First-principles data

- InGaZnO₄ (space group P2/m, no. 10), substitutional Tc on the Ga site, Ga and Zn ordered in rows, charge +1, spin 3/2, about Cs symmetry, nucleus: O with 1 Ga at 1.87 Å, 1 Tc at 1.96 Å and 1 Zn at 2.05 Å, 1.96 Å from the atom with the most spin, mean of 2 alike: r2SCAN on HSE06 geometries (remark: in a test radical the isotropic part was over 25% off the all-electron value) isotropic ¹⁷O HFCC -20.9 MHz, anisotropic ¹⁷O hyperfine coupling constant b (A∥ = a + 2b) 3.98 MHz